First-principles data

Formula  Symmetry  System  Method  Remark  Result
gaseous SiN⁺  -  triplet, cation of: silicon mononitride  ωB97X-D3(BJ)  -  Hirshfeld partial charge on silicon 0.98 e; Hirshfeld partial charge on nitrogen 0.02 e; Hirshfeld ρs(Si) 0.36; Hirshfeld ρs(N) 1.64
an interstitial O2 molecule in amorphous Ga-Zn oxide (Ga:Zn = 1:5)  -  at a site beside a void where it rests at charge 0 as a triplet O2 molecule, with O bonded to Zn at 2.40 Å, and O bonded to no metal  HSE06 (relaxed in HSE06)  a learned potential made the glass; not checked against measurements, and a related check on crystals missed; one site in one model  effective U parameter (correlation energy) 0.40 eV
β-Si₃N₄  P6₃/m, no. 176  missing nitrogen atom next to a carbon-for-nitrogen substitution, charge 0, Cs symmetry, local vibrational mode: the only one, mainly a stretch of Si-C  PBEsol at r²SCAN's lattice  -  harmonic vibrational wavenumber 1181 1/cm
otherwise clean Si(001)-(2×1) with one subsurface Ge atom directly below the reaction site  -  reaction H* + H* → H2(g) (recombinative desorption) at the two atoms of one dimer (Si-H and Si-H), 2.36 nm² surface cell  rev-vdW-DF2//r²SCAN+rVV10  not checked against measurements  net reaction energy to the desorbed, separated products 1.80 eV; ΔE_rxn (adsorbed products, before desorption) 1.73 eV; energy of desorption of the gaseous product 0.06 eV
gaseous RhBr2  -  name: rhodium dibromide  ωB97M-V//ωB97X-D3(BJ)  a ground state's spin is unsure  E(cation, optimized) − E(cation, neutral geometry) -0.21 eV
Cu  Fm-3m  Mn migration by the vacancy mechanism, path: the lowest for long-range travel, on Cu's site, paired with a vacancy of Cu  PBEsol  a rival form or path lies close; this method missed its lab check  activation energy for migration under hydrostatic strain, volume change -1.5% 0.777 eV; activation energy for migration under hydrostatic strain, volume change +1.5% 0.727 eV; Em at -2% biaxial (111) in-plane strain, most favourable orientation 0.790 eV; Em at +2% biaxial (111) in-plane strain, most favourable orientation 0.721 eV; minimum hopping barrier among orientations at ε = -1% under uniaxial stress σ ∥ [100] 0.723 eV; minimum hopping barrier among orientations at ε = +1% under uniaxial stress σ ∥ [100] 0.698 eV
Si  -  nickel interstitial next to a substitutional boron dopant, total spin moment of 1 μB in the 0 charge state and 0 μB in the -1 charge state  HISS  -  mass-weighted atomic displacement between the relaxed 0 and -1 charge states 2.04 amu^½ Å; max. atomic displacement, 0/-1 0.21 Å
organosilicate glass (SiCOH) with 25% of its bridges as Si-CH₂-Si (Si₃₂C₁₆O₄₈H₃₂ model)  -  reaction Si-O + NH3 → Si-NH2 + H-O of one molecule with one Si-O bond, one typical bond, r = 1.64 Å, θ(Si–O–Si) = 131°, nearest neighbors of attacked Si: 2 O and 2 C, of leaving O: 2 Si  transition-state theory on r²SCAN+rVV10  not checked against measurements; the glass is a bond-switching model; rough, as the saddle's unstable mode wasn't resolved; no tunnelling or back reaction  decadic logarithm of the kinetic prefactor in s⁻¹ with the zero-point vibrational term at 25 °C 11.7; log10 of the first-order rate constant in s⁻¹ at 400 °C for a molecule adjacent to the bond -5.7; log₁₀ k_eff (effective rate per bond in s⁻¹, equilibrium with 1 bar gas, 400 °C) -10.7; decadic logarithm of the kinetic prefactor in s⁻¹ with the zero-point vibrational term at 400 °C 11.4; log10 of the first-order rate constant in s⁻¹ at 900 °C for a molecule adjacent to the bond 1.5; log₁₀ k_eff (effective rate per bond in s⁻¹, equilibrium with 1 bar gas, 900 °C) -3.8
gaseous SnH2(thf)  -  name: dihydrido(tetrahydrofuran)tin  binary-encounter-Bethe (BEB) theory on Hartree-Fock orbitals with an ωB97M-V threshold  not checked against measurements  total electron-impact ionization cross section Q_ion(8 eV) 0.130 Å²; total electron-impact ionization cross section Q_ion(10 eV) 1.02 Å²; total electron-impact ionization cross section Q_ion(12 eV) 2.08 Å²; total electron-impact ionization cross section Q_ion(15 eV) 3.82 Å²; total electron-impact ionization cross section Q_ion(20 eV) 7.19 Å²; total electron-impact ionization cross section Q_ion(30 eV) 12.1 Å²
low-density amorphous InGaZnO₄ (mass density 4.75 g/cm³) containing an H_i defect  -  168-atom cell, configuration 5  HSE06 + transition-state theory with r²SCAN prefactors  a learned potential made the glass; the activation energy is too high, to judge by measurements  log10 D_eff [cm²/s] (T = 100 °C, EF = CBM, trapping at q = -1) -21.6; log10 D_eff [cm²/s] (T = 200 °C, EF = CBM, trapping at q = -1) -17.3; log10 D_eff [cm²/s] (T = 300 °C, EF = CBM, trapping at q = -1) -14.5; log10 D_eff [cm²/s] (T = 400 °C, EF = CBM, trapping at q = -1) -12.5
SiBr₂Cl₂ adsorbed on tetragonal MoSi₂(110) with mixed Mo/Si termination  -  -  detailed balance with unit sticking on optB88-vdW//rev-vdW-DF2  the same calculation in rev-vdW-DF2 missed its lab check on binding energies  log10(k_des/s⁻¹) at 200 °C -7.0; log10(k_des/s⁻¹) at 300 °C -2.9; log10(k_des/s⁻¹) at 400 °C -0.1
reaction Cu(C2H5)* → Cu* + C2H5* on Al-terminated θ-CuAl2(001)  -  -  harmonic transition-state theory on r²SCAN+rVV10//rev-vdW-DF2  the same calculation in rev-vdW-DF2 missed its lab check on barriers; the surface itself rearranges  log10 of the reverse rate constant in s⁻¹ at 300 °C, per site at unit coverages 6.5
Lu2Au2In  P4/mbm  r2SCAN structure  LAK  -  average carrier speed at the Fermi level 6.41 ×10⁵ m/s
non-crystalline In-Zn oxide of metal composition In:Zn = 1:3  -  O atom (bonded to 1 In and 2 Zn at 1.87 to 2.08 Å), pristine, quenched model 4  r²SCAN with semicore states  such values missed their lab check; a learned potential made the glass  nuclear quadrupole coupling constant C_Q of ¹⁷O 3.68 MHz
zinc blende BP  -  germanium-for-phosphorus substitution, charge state -1, free-carrier scattering neglected, defect concentration 1 × 10²⁰ cm⁻³  PBEsol (partly with r²SCAN force constants) + T-matrix and Boltzmann transport  the same calculation in r2SCAN missed its lab check on dopants that give free carriers  κph at 300 K for a 20 nm phonon-boundary scattering length 27.0 W m-1 K-1; κph at 300 K for a 100 nm phonon-boundary scattering length 60.6 W m-1 K-1; κph at 300 K for a 1000 nm phonon-boundary scattering length 108 W m-1 K-1
gas-phase fragmentation of HfF₂(OH)⁺ to F⁺ and neutral HfF(OH)  -  -  ωB97M-V//ωB97X-D3(BJ)  not checked against measurements  energy of dissociation at 0 K 16.57 eV
the gas-phase dissociation Ta(NH2)3⁺ → Ta(NH2)2⁺ + NH2  -  -  ωB97M-V//ωB97X-D3(BJ)  not checked against measurements; a ground state's spin is unsure  energy of dissociation at 0 K 5.12 eV
dissociation of YOBr⁻ into YBr⁻ and O in the gas phase  -  -  ωB97M-V//ωB97X-D3(BJ)  not checked against measurements  energy of dissociation at 0 K 7.30 eV
gaseous (SiMeCl2)2⁻  -  doublet, anion of: 1,1,2,2-tetrachloro-1,2-dimethyldisilane  ωB97X-D3(BJ)  -  zero-point vibrational energy 2.206 eV
C vacancy near the interface of SiO2 on 4H-SiC(11-20)  -  in 4H-SiC, 5.3 Å from interface 2, site coordinated by 4 Si  TASK  one site in one model; the same calculation in HSE06 missed its lab check  (+2/+1) charge transition level above the VBM of 4H-SiC 1.29 eV; (+1/0) charge transition level above the VBM of 4H-SiC 1.32 eV; (0/-2) charge transition level above the VBM of 4H-SiC 2.48 eV
Sn at an Ta site in a-Ru₅₀Ta₅₀  -  average over sites  PBEsol on r²SCAN geometries  not checked against measurements; a learned potential made the glass; only 2 sites gave a value; sites were chosen for an easy hop of the host's atom  impurity–vacancy binding energy with a neighboring V_Ta (positive values mean attraction) 0.22 eV; ΔE‡ for the hop into a neighboring Ta vacancy 0.20 eV
non-crystalline In–Ga–Zn oxide with [In]:[Ga]:[Zn] = 2:2:1  -  In atom (bonded to 6 O at 2.07 to 2.48 Å), pristine, quenched model 3  HSE06 on r²SCAN geometries  such values missed their lab check, which had only other elements; a learned potential made the glass  C_Q(¹¹⁵In) -291 MHz
amorphous SiO₂ surface with an OH density of 4.1 nm⁻²  -  etch step (*O)3SiF + HF(g) → (*O)2SiF2 + *OH (HF breaking the Si-O back bond), four-coordinate silicon site, initial bond distances 1.59 Å to fluorine and 1.60, 1.63 and 1.63 Å to oxygen, 1.45 nm² cell  HSE06-D3(BJ)//r²SCAN+rVV10  not checked against measurements; one patch of a glass that a learned potential made; one site of one small amorphous model; the reference surface relaxed to a lower form; the surface is metastable, as it has a lower form  E_ads before reaction (negative = bound) -0.56 eV; reaction energy from the separated reactants to the product -1.01 eV; E_rxn at the lowest-energy site found, separated reactants → product -1.54 eV
non-crystalline In–Ga–Zn oxide with [In]:[Ga]:[Zn] = 2:1:3  -  H atom (neighbours Zn at 1.76 Å (which has 3 O), In at 1.79 Å (4 O); nearest O at 2.65 and 2.90 Å) at an O vacancy holding one H (charge -1; as H on metal; the missing O was bonded to 2 In and 2 Zn; nearest metals Zn at 1.9 Å, In at 1.9 Å, Zn at 2.3 Å, In at 2.6 Å and Zn at 3.7 Å)  LAK on r²SCAN geometries  such values missed their lab check, which had only other elements; a learned potential made the glass; it may ionize in a larger cell; metals trap two of the electrons, and in HSE06 such forms are almost never as stable as charge +1  ²H NMR quadrupolar coupling parameter C_Q 0.066 MHz; asymmetry parameter η of the electric field gradient tensor 0.26
Mo(NH₂)(CO)₄* → Mo(NH)(CO)₄* + H* on the Mo/N-terminated β-Mo₂N(001) surface  -  -  harmonic transition-state theory on RPBE//rev-vdW-DF2  only an estimate, as no saddle converged  log10 of the forward rate constant in s⁻¹ at 200 °C 3.6; log10 of the forward rate constant in s⁻¹ at 300 °C 5.5; log10 of the forward rate constant in s⁻¹ at 400 °C 6.8; log10 of the reverse rate constant in s⁻¹ at 300 °C, per site at unit coverages 5.0
bare Co(0001)  -  tricarbonyl(trimethylenemethane)ruthenium adsorbed on a full inhibitor layer of bis(dimethylamino)dimethylsilane (bound by SiMe2(NMe2)2 → SiC6H17N2* + ½ H2; 0.7 per nm²), 1.47 nm² cell  transition-state theory on r²SCAN+rVV10  not checked against measurements; with estimated vibrations  molecular desorption activation energy from the local Arrhenius slope at 250 °C 2.24 eV; log₁₀ of the Arrhenius prefactor for desorption of the intact molecule, in s⁻¹, at 250 °C 18.2; lg(k_des/s⁻¹), molecular desorption, T = 150 °C -8.6; lg(k_des/s⁻¹), molecular desorption, T = 250 °C -3.4; lg(k_des/s⁻¹), molecular desorption, T = 350 °C 0.0
non-crystalline In–Ga–Zn oxide with [In]:[Ga]:[Zn] = 2:1:1  -  In atom (neighbours O at 2.06, 2.15, 2.20, 2.22 and 2.52 Å; nearest metal Ga at 3.04 Å; 1.91 Å from the defect) with the most spin in its sphere at an O vacancy (charge +1; the missing O was bonded to 3 In and 1 Ga; nearest metals In at 1.9 Å, Ga at 2.2 Å, In at 2.7 Å, In at 3.4 Å and In at 3.6 Å)  HSE06 on r²SCAN geometries  not checked against measurements; a learned potential made the glass; this method's Ga and In couplings were 30 to 70% too small in two measured radicals; the isotropic part lacks core polarization; this form is never the stable one in HSE06  isotropic hyperfine constant A_iso of ¹¹⁵In 2128 MHz; ¹¹⁵In HFCC (smallest-magnitude principal component) 2057 MHz; intermediate-magnitude principal value of the ¹¹⁵In hyperfine tensor 2062 MHz; strongest principal hyperfine coupling to the indium-115 nucleus 2265 MHz
isolated slab with 6 metal-atom layers built from bulk P21/c HfO₂ in the (010) orientation  -  2 O replaced by NH on each surface per 26 Å² cell  HSE06 on r²SCAN+rVV10 geometries  this method missed its lab check; sensitive to the arrangement of H; the k-mesh can miss a band edge  mean bulk-based ionization potential (IP) of the top and bottom surfaces 6.44 eV
O-precovered Ru(0001) (θ = 0.25 ML, hcp hollows, 2×2 structure)  -  reaction MoF6 → MoF5* + F*, 1.01 nm² supercell  r²SCAN+rVV10  -  Mo–F separation at the saddle point for the bond that breaks 2.60 Å; lower bound on the saddle-point imaginary frequency 99 1/cm; ΔZPE‡ relative to the separated reactants 0.00 eV
gas-phase reaction Mn(C5Me5)2 → Mn(C5Me5) + C5Me5  -  -  a collision-limit estimate on ωB97M(2)//PBE0-D3(BJ)  not checked against measurements; the functionals disagree widely; far from the other functionals  log10 of the upper-bound first-order rate constant (s⁻¹) in the high-pressure limit at 200 °C -25.6; log10 of the upper-bound first-order rate constant (s⁻¹) in the high-pressure limit at 300 °C -17.2; log10 of the upper-bound first-order rate constant (s⁻¹) in the high-pressure limit at 400 °C -11.4
amorphous In-Ga oxide (In:Ga = 3:1)  -  In atom (neighbours O at 2.08, 2.18, 2.18 and 2.19 Å; H at 1.92 Å; nearest metal In at 3.09 Å; 1.92 Å from the defect) at an O vacancy holding one H (charge +1; as H on metal; the missing O was bonded to 3 In and 1 Ga; nearest metals In at 2.1 Å, In at 2.4 Å, In at 2.5 Å, Ga at 3.2 Å and Ga at 3.4 Å)  HSE06 on r²SCAN geometries  such values missed their lab check, which had only other elements; a learned potential made the glass; includes a lasting rearrangement of the glass  C_Q(¹¹⁵In) -238 MHz; asymmetry parameter η of the electric field gradient tensor 0.70
Ga₂O₃ in the amorphous phase  -  O atom (bonded to 3 Ga at 1.85 to 1.94 Å) (the lower in coupling of 2 such), pristine, quenched model 1  r²SCAN with semicore states  such values missed their lab check; a learned potential made the glass; the sign means little, as η is near 1  nuclear quadrupole coupling constant C_Q of ¹⁷O 4.20 MHz